{"compound": "SnAgSc", "space_group": "No. 186", "method": "r2SCAN+SOC", "density of states within about 0.4 eV of the Fermi level [states/eV per atom]": 0.279}
{"compound": "Au2InSb", "space_group": "No. 6", "system": "neutral missing Au atom (VAu) (next to 2 Au, 4 In and 2 Sb), 32-atom cell", "method": "PBEsol", "density of states within about 0.4 eV of the Fermi level [states/eV per atom]": 0.392}
{"compound": "Sr4GaBi", "space_group": "C2/c", "method": "HSE06", "density of states within about 0.4 eV of the Fermi level [states/eV per atom]": 0.542}
{"compound": "Nb6O", "space_group": "No. 12", "system": "F atom occupying an O lattice site (FO), 1 in 4", "method": "r2SCAN", "density of states within about 0.4 eV of the Fermi level [states/eV per atom]": 0.667}
{"compound": "Hf2VCN2", "space_group": "P3m1", "system": "Ta substituting for Hf (next to 6 N), 1 in 8", "method": "r2SCAN+SOC", "remark": "doubtful: the cells may differ in a second way, such as a distortion that only some of them made, so their differences needn't come from the stated change", "density of states within about 0.4 eV of the Fermi level [states/eV per atom]": 0.358}
{"compound": "Y6Sb5Se", "space_group": "C2/m", "system": "Si substituting for Sb (site 2 of 3), 1 in 15", "method": "r2SCAN+SOC", "density of states within about 0.4 eV of the Fermi level [states/eV per atom]": 0.174}
{"compound": "Mo2WNb3", "space_group": "No. 65", "system": "neutral Nb on the Mo site (NbMo), 24-atom cell", "method": "BEEF-vdW", "density of states within about 0.4 eV of the Fermi level [states/eV per atom]": 0.771}
{"compound": "IrPtNi2Al4", "space_group": "Cm", "method": "r2SCAN", "density of states within about 0.4 eV of the Fermi level [states/eV per atom]": 0.417}
{"compound": "GaRuSc", "space_group": "No. 189", "method": "r2SCAN+SOC", "density of states within about 0.4 eV of the Fermi level [states/eV per atom]": 0.497}
{"compound": "Sn3TiS6Te2", "space_group": "No. 156", "method": "rVV10", "density of states within about 0.4 eV of the Fermi level [states/eV per atom]": 0.331}
{"compound": "Ni3Pt3Hf2", "space_group": "No. 194", "system": "neutral missing Pt atom (VPt), 48-atom cell", "method": "r2SCAN+rVV10", "density of states within about 0.4 eV of the Fermi level [states/eV per atom]": 0.215}
{"compound": "PdSrP", "space_group": "No. 38", "method": "WC", "density of states within about 0.4 eV of the Fermi level [states/eV per atom]": 0.489}